Computed values

DFT-r2SCAN gives Mg2Al2O5 (space group P-1) an enthalpy of formation of -3.1 eV atom⁻¹.

r2SCAN+U gives Ni3TiO5 (space group P-3) an enthalpy of formation of -1.8 eV atom⁻¹.

DFT-r2SCAN gives BeMoO3 (space group P2_1/c) an enthalpy of formation of -2.4 eV atom⁻¹.

r2SCAN+rVV10 predicts that InSn2Sb (space group I-42d) has an enthalpy of formation of 0.0 eV atom⁻¹.